{"compound": "Ta₃WMo₂(010) surface", "space_group": "Amm2, #38", "system": "4.8 Å film", "method": "r2SCAN", "average distance from each atom to its closest neighbor [angstrom]": 2.536, "slab thickness d between the centres of the outermost atoms [angstrom]": 3.189, "smallest interatomic separation [angstrom]": 2.415}